Computed values

Task: estimate the DFT-HSE06 result for the Fe_Ga-V_N complex in wurtzite GaN [P63mc, #186] (net spin 5 μB at charge +3 and 4 μB at charge +2, in a metastable form at charge +2) (remark: the carrier moves to other atoms on the way, and a lower barrier may exist; from an extrapolated curve; such barriers missed their lab check, and real ones can be far lower).
Answer: classical capture barrier from the configuration-coordinate curves (electron capture at charge +3) 2.16 eV

Q: What does r²SCAN+rVV10 give for the reaction Co(hfac)* + F* + Hhfac(g) → Co(hfac)2* + HF(g) at a top Co atom (originally bonded to 5 F) on CoF2(110) (1.25 nm² cell) (remark: not checked against measurements)?
A: The reaction energy of the ligand's uptake is 0.17 eV.

Task: estimate the DFT-r2SCAN result for interstitial Cl in zinc-blende GaAs [F-43m] (in the lowest form on its migration path) (remark: this method missed its lab check).
Answer: isotropic principal value of the elastic dipole (positive if it expands the crystal) (charge -1, Fermi level at the valence band top) 11.9 eV

Task: estimate the one-shot HSE06 on r²SCAN+rVV10 orbitals and geometries result for a free-standing Hf0.5Zr0.5O2 slab (parent phase: polar orthorhombic Pca21, orientation: (111), cation layers: 6) (polar axis c, Hf and Zr in alternate planes, with 1 × (OH⁻ added on the positive face and H⁺ added on the negative face), doped with 2 Gd for Hf and 1 O vacancy per 45 Å² cell, dopants in the outermost cation layer at the polarization's positive face) (remark: the same calculation in r2SCAN+rVV10 missed its lab check; includes a lasting rearrangement of the host; the doped film is only metastable with the dopants in the middle).
Answer: segregation energy from the film's middle (negative if favorable) -1.176 eV per Gd

Q: What does r²SCAN+rVV10//rev-vdW-DF2 give for AlH(Me-amd) adsorbed on the Al/Ru-terminated (110) surface of RuAl (Me-amd: N,N'-dimethylacetamidinate) (remark: the same calculation in rev-vdW-DF2 missed its lab check; the slab's lower magnetic state isn't used)?
A: The formation energy (against Al(s), CH4(g), NH3(g) and H2(g)) is 1.18 eV.

Q: What does B3LYP-D4/C-PCM with no outer waters give for [WO2(C2H4NO2)(OH)2]− in water (distorted octahedral, singlet, ligand bound by 1 O on N and 1 carbonyl O, protonated at amide N; ligand, in any protonation state: acetohydroxamate)?
A: The O-H bond length of the most positive H is 0.969 Å, the zero-point energy is 263.0 kJ/mol and the coordination number of W is 6.

Task: estimate the DFT-HSE06 result for W_i in baddeleyite-type HfO2 (net spin 1 μB at charge +5 and 0 μB at charge +4) (remark: the spin is unsure; an unsure charge correction; such energies were too low in their lab check).
Answer: vertical emission energy if radiative (electron capture at charge +5) 3.02 eV and vertical photoionization energy (electron release from charge +4) 4.70 eV

Q: What does DFT-HSE06 give for the Be_Si-P_Si complex in 4H-SiC (4H polytype, charge 0, spin 1/2, on the hexagonal site of Si and the quasi-cubic site of Si, about C1 symmetry, nucleus: Si with 4 C at 1.86 to 1.90 Å, 1.86 Å from the atom with the most spin, the highest in isotropic coupling's size of 3 such)?
A: The net spin on the atom (in its Voronoi cell) is 0.006 electrons, the net s spin on the atom (in its PAW sphere) is -0.003 electrons, the net p spin on the atom (in its PAW sphere) is -0.005 electrons and the net d spin on the atom (in its PAW sphere) is 0.010 electrons.

Q: What does ωB97M-V/C-PCM//B3LYP-D4 give for Zn–Te bond oxidation in Zn(OH)(H2O)2-TeH (ZnTe cluster model) by aqueous H2O2 (3 further explicit waters, etchant at 1 mol/L, multistep oxidation) (remark: this method missed its lab check; probably too high, as this functional overestimates saddles with a long O-O bond; the metal has fewer neighbors than in many solids, so may react far more easily than its film; the metal may hold too few waters; ωB97M-V's barriers on metals are below measured ones)?
A: The Gibbs energy barrier at 25 °C (largest rise from the reactants or any minimum reached first) is 102.4 kJ/mol and the log10 of the Eyring rate per bond in s⁻¹ (25 °C, 1 mol/L of etchant) is -5.2.

Task: estimate the DFT-PBEsol result for an isolated Co adatom on clean β-Si3N4(0001) (remark: the same calculation in r2SCAN+rVV10 missed its lab check on barriers; the adatom is metastable, as it's lower once it enters or rearranges the surface; the surface is metastable, as it has a lower form).
Answer: hopping diffusion barrier in the easiest direction 1.710 eV

Task: estimate the DFT-r2SCAN result for a Zn atom (bonded to 5 O; to 4 O without the defect; 2.44 Å from the defect) at interstitial H (charge +1; as a hydroxyl; nearest metals Ga at 2.4 Å, Zn at 2.4 Å, Ga at 3.0 Å, Zn at 3.1 Å and Zn at 3.5 Å) in amorphous Ga-Zn oxide (Ga:Zn = 1:1) (remark: not checked against measurements; a learned potential made the glass; without the cell's charged background, about 0.2 eV higher per unit of positive charge; with the core hole its sign may differ).
Answer: initial-state Zn 1s binding-energy shift (relative to its element's mean in the defect-free film) -0.23 eV and initial-state Zn 1s binding-energy shift (relative to the same atom without the defect) 0.00 eV

Task: estimate the ωB97M-V/SMD//B3LYP-D4 result for the aqueous cleavage of the Si-Ge bond of SiH2-Ge on an edge of a ten-atom cage cut from silicon and capped with H, as on a (100) face, with Si elsewhere (a cluster model of SiGe) by F⁻ (3 further explicit waters, etchant at 1 mol/L, associative path) (remark: this method missed its lab check; ωB97M-V's barriers for Ge and SiGe are far above those from measured etch rates).
Answer: gas-phase electronic part of the Gibbs energy barrier at 25 °C -71.3 kJ/mol, continuum solvation part of the Gibbs energy barrier at 25 °C 100.1 kJ/mol, zero-point part of the Gibbs energy barrier at 25 °C -3.0 kJ/mol, thermal enthalpy part of the Gibbs energy barrier at 25 °C -2.1 kJ/mol and entropic (-TΔS) part of the Gibbs energy barrier at 25 °C 61.6 kJ/mol

Q: What does rev-vdW-DF2 give for the band of the antisymmetric B-H stretch of BH2 bonded to Ge (one mode per cell) at the reacting site after the step BH3(g) → BH2* + H* (at two bonded surface atoms (bare Ge and bare Ge)) on otherwise H-passivated (110) surface of Si (1.3 nm² cell) (remark: not checked against measurements; the product may have lower forms)?
A: The infrared intensity (per cell, field normal to the surface) is 1.9 km/mol.

Task: estimate the PBE0-D3(BJ)//ωB97X-D3(BJ) result for the gas-phase ion-pair formation e⁻ + BMe2(tBu) → BMe(tBu)⁺ + CH3⁻ + e⁻ (remark: not checked against measurements).
Answer: thermochemical threshold energy at 0 K 10.15 eV

Q: What does harmonic transition-state theory on RPBE//rev-vdW-DF2 give for the reaction Ni(CH2CHCH2)(Cp)* → Ni(CH2CHCH)(Cp)* + H* on Ni/Si-terminated NiSi(111) precovered with 7.8 Ni per nm² (1.16 nm² cell) (remark: an adsorbed state may be short-lived; the barrier may be far too high, as the path may not begin at the reactant's lowest pose; may be too fast, as any rise to the separated fragments isn't counted)?
A: The log10 of the forward rate constant in s⁻¹ (200 °C) is 5.3, the log10 of the forward rate constant in s⁻¹ (300 °C) is 6.6 and the log10 of the forward rate constant in s⁻¹ (400 °C) is 7.6.

Q: What does r²SCAN+rVV10 give for the reaction Si-O + HBr → Si-Br + H-O of one molecule with one Si-O bond in a-Hf2Si2O5N2 (at one 1.67 Å bond picked as typical, with the attacked Si bonded to 2 O and 2 N, and the leaving O to 2 Si at an angle of 129° to the bond) (remark: a learned potential made the glass; other bonds change too)?
A: The zero-point correction to the energy of the molecule beside the bond before it reacts (relative to the free gas and the empty glass) is 0.07 eV and the zero-point correction to the reaction energy (from the free gas and the empty glass) is 0.15 eV.

Q: What does harmonic transition-state theory on optB88-vdW//rev-vdW-DF2 give for the reaction MoO2Br2* → MoOBr2* + O* on Mo(321) precovered with 10.8 O per nm² (1.11 nm² cell) (remark: the same calculation in rev-vdW-DF2 missed its lab check on clean surfaces' barriers; the layer rearranges into a higher form than its reference, and a lower one may exist; the barrier may be too high, as the path starts above the reactants' lowest state; the saddle has no imaginary mode on a rigid slab; the surface itself rearranges; may be too fast, as any rise to the separated fragments isn't counted)?
A: The log10 of the forward rate constant in s⁻¹ (200 °C) is 0.3, the log10 of the forward rate constant in s⁻¹ (300 °C) is 2.4 and the log10 of the forward rate constant in s⁻¹ (400 °C) is 3.9.

Task: estimate the ωB97M-V/SMD//B3LYP-D4 result for the aqueous cleavage of the Si-O bond of Si(OH)2-O in the ring Si(OH)2O(SiH2O) (a cluster model of strained SiO2) by HO2⁻ (keeping its O-O bond) (3 further explicit waters, etchant at 1 mol/L, associative path) (remark: this method missed its lab check; another of the molecules may react from a side branch more easily).
Answer: gas-phase electronic part of the Gibbs energy barrier at 25 °C 62.9 kJ/mol, continuum solvation part of the Gibbs energy barrier at 25 °C -20.6 kJ/mol, zero-point part of the Gibbs energy barrier at 25 °C -8.2 kJ/mol, thermal enthalpy part of the Gibbs energy barrier at 25 °C -1.6 kJ/mol and entropic (-TΔS) part of the Gibbs energy barrier at 25 °C 3.0 kJ/mol

Q: What does RPBE on r²SCAN geometries give for Zn on Nb's site in NbSi2 [P6222] (remark: not checked against measurements)?
A: The solution energy (against bulk Zn and bulk Nb) is 3.61 eV.

Task: estimate the r²SCAN+rVV10 result for the band of the antisymmetric C-H stretch of CH3 bonded to Si (6 modes per cell) at the reacting site after the step SiMe3(NMe2) → SiMe3* + NMe2* on O/Ru(0001) at θ = 1/4 ML, hcp hollow sites, (2×2) (1.0 nm² cell) (remark: the product may have lower forms).
Answer: mean length of the stretching bonds 1.095 Å and Cartesian force constant between the bond's two atoms (along the bond) 29.9 eV/Å²

Task: estimate the BEEF-vdW on rev-vdW-DF2 geometries result for an ordered monolayer of the thiol C11H22S (R-SH → RS* + ½ H2, R = undec-10-enyl) on adsorbate-free Co(0001) surface (3.81 molecules per nm², 1 per cell) (remark: this kind of calculation missed its lab check; such changes were mostly too negative).
Answer: change in work function on coating -1.48 eV

Q: What does DFT-r2SCAN give for Os [P63/mmc, #194] (in shear on (0001) along [2-1-10], other stresses relaxed)?
A: The distance between the Os-Os neighbours that the load stretches most (at 0% shear strain) is 2.675 Å, the distance between the Os-Os neighbours that the load stretches most (at 1.4% shear strain) is 2.691 Å, the distance between the Os-Os neighbours that the load stretches most (at 3.5% shear strain) is 2.718 Å and the distance between the Os-Os neighbours that the load stretches most (at 7% shear strain) is 2.767 Å.

Q: What does RPBE//rev-vdW-DF2 give for the reaction 5 Ti(CH3)2Cp2(g) + 6 Si2Cl6(g) + 20 H2(g) → Ti5Si3(s) + 9 SiCl4(g) + 30 C2H4(g) (remark: this method missed its lab check, putting depositions too far uphill)?
A: The electronic reaction energy is -0.58 eV, the reaction free energy with each gas at 1 bar (200 °C) is -7.31 eV, the reaction free energy with each gas at 1 bar (300 °C) is -9.13 eV and the reaction free energy with each gas at 1 bar (400 °C) is -10.84 eV.

Task: estimate the DFT-HSE06 result for a V_O–N complex near the o-Hf0.5Zr0.5O2(100)/a-SiO2 interface (0.3 Å into the orthorhombic Hf0.5Zr0.5O2 from interface 1) (remark: one site in one model; the passivant doesn't stay bonded at the defect; includes a wider rearrangement of the stack; its depth differs with its charge; this method missed its lab check).
Answer: transition level above valence band of orthorhombic Hf0.5Zr0.5O2 (+5/+3) 1.83 eV

Task: estimate the DD-PBE0 on HSE06 geometries result for Al on Ti's site next to F on O's site in rutile TiO2 [P42/mnm] (charge +1, spin 1/2, about C1 symmetry, nucleus: F with 1 Al at 1.92 Å and 2 Ti at 2.16 to 2.21 Å, part of the defect, 2.78 Å from the atom with the most spin).
Answer: isotropic ¹⁹F hyperfine coupling a -7.74 MHz, axial ¹⁹F hyperfine coupling b (A∥ = a + 2b) 1.36 MHz and net spin on the atom (in its Voronoi cell) -0.001 electrons

Task: estimate the one-shot HSE06 on r²SCAN+rVV10 orbitals and geometries result for a free-standing (110) film of 8 cation layers cut from rutile (P42/mnm) GeO2 (bare) (remark: not checked against measurements).
Answer: surface energy (mean of both faces) 1.06 J/m² and energy relative to the bulk rutile (P42/mnm) phase 148.2 meV per cation

Task: estimate the harmonic transition-state theory on optB88-vdW//rev-vdW-DF2 result for NiCl2* → NiCl* + Cl* on Si-terminated NiSi2(111) with 8.7 Cl nm⁻² preadsorbed (1.15 nm² cell) (remark: the same calculation in rev-vdW-DF2 missed its lab check on clean surfaces' barriers; the surface itself rearranges; the saddle has no imaginary mode on a rigid slab).
Answer: log10 of the forward rate constant in s⁻¹ (200 °C) 7.4, log10 of the forward rate constant in s⁻¹ (300 °C) 8.4 and log10 of the forward rate constant in s⁻¹ (400 °C) 9.1

Q: What does rev-vdW-DF2//r²SCAN+rVV10 give for the removal of one surface atom as AuH(g) on initially clean Au(100) after adsorption of 17.8 H atoms per nm² (1.34 nm² cell) (remark: not checked against measurements; a rebuilt layer, which a real surface needn't reach; an upper bound)?
A: The removal energy (at the easiest site found, with any ligands taken from the surface) is 2.35 eV.

Task: estimate the r²SCAN with a full core hole result for an O atom (of a hydroxyl; neighbours Ga at 1.89 Å (which has 5 O), Zn at 1.93 Å (4 O); H at 0.995 Å; 0.99 Å from the defect) at interstitial H (charge +1; as a hydroxyl; nearest metals Ga at 2.3 Å, Zn at 2.4 Å, Ga at 2.8 Å, In at 3.1 Å and Zn at 3.2 Å) in a-In–Ga–Zn–O with cation ratio In:Ga:Zn = 4:2:3 (1 eV broadening, energy scale calibrated to ZnO's measured peak) (remark: such values missed their lab check; a learned potential made the glass).
Answer: onset of the O K-edge absorption (where the cross-section reaches 0.25 Mb) 533.94 eV, centroid of the O K-edge absorption (over 528 to 548 eV) 539.38 eV and peak energy of the O K-edge absorption (the only peak) 538.9 eV

Task: estimate the BEEF-vdW on rev-vdW-DF2 geometries result for an ordered monolayer of the carboxylic acid C19H38O2 (R-COOH → RCOO* + ½ H2, R = octadecyl) on bare Nb(110) (4.34 molecules per nm², 1 per cell) (remark: not checked against measurements).
Answer: work function of the uncoated surface 4.68 eV

Task: estimate the rev-vdW-DF2 result for the band of the Si-O stretch of O bonded to Ru and Si (one mode per cell) at the reacting site before the step O-Ru(EtCp)* + N2H4 → O-Ru(NHNH2)* + EtCpH (earlier: Ru(EtCp)(dmpd) binds at O-H and loses dmpd as Hdmpd; dmpd = 2,4-dimethylpentadienyl) on α-cristobalite SiO2(101) with 4.9 single silanols per nm² (1.6 nm² cell).
Answer: mean length of the stretching bonds 1.604 Å

Task: estimate the DFT-HSE06 result for a near-interface V_O–H complex for SiO2 on Si0.5Ge0.5(001) pseudomorphically strained to Si (0.3 Å into the Si0.5Ge0.5 from interface 1) (remark: one site in one model; this method missed its lab check).
Answer: transition level above valence band of Si0.5Ge0.5 (+1/0) 0.34 eV and transition level above valence band of Si0.5Ge0.5 (0/-1) 0.39 eV